DFT results

According to HSE06, AgGa3As2Te2 (P-4m2) has a lowest optical phonon at the zone centre (negative if imaginary) of 31.23 cm⁻¹.
At the PBEsol level, stannite Cu2ZnGeSe4 (I-42m) (under uniaxial strain of -2.4% in the [100] direction) shows a lowest optical phonon at the zone centre (negative if imaginary) of 58.52 cm⁻¹.
According to HSE06+D3, Cd2Al2S2Se3 (P-3m1) has a lowest optical phonon at the zone centre (negative if imaginary) of 34.46 cm⁻¹.
At the HSE06 level, Ba3Sb2O8 (R-3m) (-1.2% biaxial strain in the (0001) plane) shows a lowest optical phonon at the zone centre (negative if imaginary) of -60.43 cm⁻¹.
According to EAM (force field), W7Ag (C2/m) has a lowest optical phonon at the zone centre (negative if imaginary) of 111.8 cm⁻¹.
According to HSE06, CsPbO6I (P312) (on the lattice of CsGeO6I) has a lowest optical phonon at the zone centre (negative if imaginary) of 42.97 cm⁻¹.
At the r²SCAN level, Mg2Cd4S3Se3 (P3m1) (+2% (0001) biaxial strain, out-of-plane dimension fixed) shows a lowest optical phonon at the zone centre (negative if imaginary) of 26.00 cm⁻¹, a mean electronic relative permittivity of 5.197 and a long-wavelength refractive index (mean over directions) of 2.280.
According to PBEsol, Cu3BiS4 (I-42m) has a lowest optical phonon at the zone centre (negative if imaginary) of 65.55 cm⁻¹.
At the PET-OMat-S (machine-learned potential) level, NbW2VC4 (Cmm2) shows a lowest optical phonon at the zone centre (negative if imaginary) of 175.2 cm⁻¹.
According to rVV10, OsTlOCl4 (C2/m) (+2% equibiaxial strain in (100)) has a lowest optical phonon at the zone centre (negative if imaginary) of 34.88 cm⁻¹.
According to MACE-MPA-0 (machine-learned potential), AgCu2AsSe4 (I-42m) (on the lattice of AgCu2AsS4) has a lowest optical phonon at the zone centre (negative if imaginary) of -41.33 cm⁻¹.
At the r²SCAN level, MgZn2SeTe2 (P3m1) shows a lowest optical phonon at the zone centre (negative if imaginary) of 36.49 cm⁻¹, a mean lattice thermal conductivity at 300 K of 6.800 W/(m K), a lattice thermal conductivity across the c axis at 300 K of 7.014 W/(m K), a lattice thermal conductivity along the c axis at 300 K of 6.372 W/(m K) and a mean lattice thermal conductivity at 300 K with a single isotope of each element of 7.053 W/(m K).